According to r2SCAN, Cu₃GaAl₂Se₆ (C2, No. 5) (remark: signs depend on the cell's orientation) has a Pockels coefficient (r61) of 1.83 pm/V, a Pockels coefficient (r43) of -1.73 pm/V, a Pockels coefficient (r12) of 1.72 pm/V, a Pockels coefficient (r32) of -1.59 pm/V, a Pockels coefficient (r52) of 0.18 pm/V and a Pockels coefficient (r63) of 0.17 pm/V.